Computed values

Within rev-vdW-DF2, the dissociation step *CHCC → *CHC + *C on the Al-terminated (100) facet of NiAl (remark: a much lower path may exist) is found to have a transition-state C–C bond length for the bond being broken of 2.10 angstrom, an imaginary frequency of the transition state (magnitude, rigid slab) of 290 cm⁻¹, a net Bader charge of the adsorbate at the transition state of -3.80 e and a ZPE correction to Ea,fwd of -0.10 eV.
Within rev-vdW-DF2, the reaction hfac* → CHC(CF3)O* + CF3CO* on Rh(100) (hfac: hexafluoroacetylacetonate) is found to have a transition-state C–C bond length for the bond being broken of 1.90 angstrom, an imaginary frequency of the transition state (magnitude, rigid slab) of 299 cm⁻¹, a net Bader charge of the adsorbate at the transition state of -1.06 e and a ZPE correction to Ea,fwd of -0.06 eV.
Within rev-vdW-DF2, the reaction CF3C(O)CC(CF3)O* → CC(CF3)O* + CF3CO* on Ir(100) is found to have a transition-state C–C bond length for the bond being broken of 2.11 angstrom, an imaginary frequency of the transition state (magnitude, rigid slab) of 428 cm⁻¹, a net Bader charge of the adsorbate at the transition state of -1.26 e and a ZPE correction to Ea,fwd of -0.07 eV.
the reaction C2H2* → 2 CH* on Ru/Si-terminated CsCl-type RuSi(110) precovered with 14.4 Si per nm² (0.97 nm² cell) was studied in rev-vdW-DF2 (remark: the barrier may be too high, as the path starts above the reactants' lowest state; the surface itself rearranges), where its transition-state C–C bond length for the bond being broken equals 2.54 angstrom, its imaginary frequency of the transition state (magnitude, rigid slab) equals 320 cm⁻¹, its net Bader charge of the adsorbate at the transition state equals -3.07 e and its ZPE correction to Ea,fwd equals -0.08 eV.
Within rev-vdW-DF2, loss of a C atom from CCHCHCC* to the Al/Ru-terminated RuAl(110) surface, leaving CHCHCC* + C* is found to have a transition-state C–C bond length for the bond being broken of 2.06 angstrom, an imaginary frequency of the transition state (magnitude, rigid slab) of 304 cm⁻¹, a net Bader charge of the adsorbate at the transition state of -1.83 e and a ZPE correction to Ea,fwd of -0.07 eV.